CaPd₃Ge (Imma, #74) was studied in DFT (PBEsol), where its density of states within about 0.2 eV of the Fermi energy equals 0.464 states/eV per atom, its Hill shear modulus equals 32.90 GPa, its Hill Young's modulus EH equals 88.90 GPa, its Poisson's ratio (Voigt–Reuss–Hill average) equals 0.351, its isotropic aggregate VP equals 4.217 km/s and its polycrystalline shear wave velocity equals 2.020 km/s. Mg₂RhCuO₆ (R3, #146) was studied in DFT (r2SCAN), where its density of states within about 0.2 eV of the Fermi energy equals 0.553 states/eV per atom. TaW₅Mo₄ (P4/mmm, #123) (+3% biaxial strain in the (001) plane) was studied in DFT (r2SCAN) (remark: doubtful), where its density of states within about 0.2 eV of the Fermi energy equals 0.482 states/eV per atom. Within DFT (r2SCAN), A15 Nb3Si (Pm-3n) (-1.2% biaxial strain in the (111) plane) is found to have a density of states within about 0.2 eV of the Fermi energy of 1.238 states/eV per atom, a strain energy of 4.544 meV atom⁻¹ and an average of the two in-plane principal stresses (tension taken as positive) of -3.653 GPa. ZrMo₂ (Fd3̄m, #227) (on the lattice of ZrCo2) was studied in DFT (r2SCAN), where its density of states within about 0.2 eV of the Fermi energy equals 0.564 states/eV per atom. SrRuCuZn (R3m, #160) was studied in DFT (LDA), where its density of states within about 0.2 eV of the Fermi energy equals 0.502 states/eV per atom. Ti₃NbC₂N₂ (R3̄m, #166) (at 9 GPa) was studied in DFT (PBEsol), where its density of states within about 0.2 eV of the Fermi energy equals 0.350 states/eV per atom. Within WC, Sc5Co4Pb (P4/mmm) is found to have a density of states within about 0.2 eV of the Fermi energy of 0.504 states/eV per atom, a spin polarization around the Fermi energy of 8.20 % and a highest spin magnetic moment among all atomic sites of 0.394 μ_B.